Calculated properties

Within DFT-r2SCAN, melt-quenched amorphous Fe76Co14B5P5 (remark: a learned potential made the glass) is found to have a volumetric mass density of 7.565 g/cm3, a mean coordination of 12.5, a mean nearest-neighbour bond distance of 2.549 angstrom and an energy of formation from the elements of 0.0379 eV per atom. glassy Mg0.65Si0.35O0.675N0.45 was studied in DFT-r2SCAN (remark: a learned potential made the glass), where its form. energy equals -2.099 eV per atom. glassy 78.8HfO2-17.6SiO2-3.6Al2O3 (mol%) was studied in r²SCAN+rVV10 (remark: a learned potential made the glass), where its volumetric mass density equals 7.814 g/cm3, its modulus of elasticity in tension equals 131 GPa, its mean coordination of the cations equals 5.75, its mean nearest-neighbour bond distance equals 2.030 angstrom and its energy of formation from the elements equals -3.54 eV per atom. Within DFT-r2SCAN, glassy 38.9Al2O3–61.1SiO2 (mol%) (remark: a learned potential made the glass) is found to have a form. energy of -2.999 eV per atom. Within DFT-HSE06, glassy 89.5SiO2-5.3Al2O3-5.3MgO (mol%) (remark: a learned potential made the glass) is found to have a calculated bandgap with tail states of 6.03 eV. Within r²SCAN with HSE06's shift, glassy 88.1TiO2-8.3PbO-3.6Nb2O5 (mol%) (remark: a learned potential made the glass) is found to have a calculated optical band gap (Tauc) of 3.87 eV and a n at 633 nm of 2.426. amorphous Al56La20Ta18Si6 oxide was studied in DFT-r2SCAN (remark: a learned potential made the glass), where its form. energy equals -3.23 eV per atom. glassy C95Si5 (3.483 g/cm3) was studied in r²SCAN+rVV10 (remark: a learned potential made the glass), where its modulus of elasticity in tension equals 859 GPa, its mean coordination equals 3.97, its mean nearest-neighbour bond distance equals 1.566 angstrom, its energy of formation from the elements equals 0.624 eV per atom and its calculated pressure equals 25 GPa. Within a learned potential, glassy As27Sb18S55 is found to have a volumetric mass density of 3.560 g/cm3, a number of atoms per unit volume of 35.86 atoms/nm³ and a mean coordination number ⟨r⟩ of 2.47. Within r²SCAN with HSE06's shift, amorphous As20Se50S30 (remark: a learned potential made the glass) is found to have a n at 1550 nm of 2.559. glassy H50Si20C15N15 (2.210 g/cm3) was studied in r²SCAN+rVV10 (remark: a learned potential made the glass), where its modulus of elasticity in tension equals 118 GPa, its mean nearest-neighbour bond distance equals 1.787 angstrom, its energy of formation from the elements equals -0.293 eV per atom and its calculated pressure equals 9.5 GPa. glassy B0.64Si0.19Al0.17O1.478N0.078 was studied in r²SCAN with HSE06's shift (remark: a learned potential made the glass), where its calculated optical band gap (Tauc) equals 6.64 eV and its n at 633 nm equals 1.497.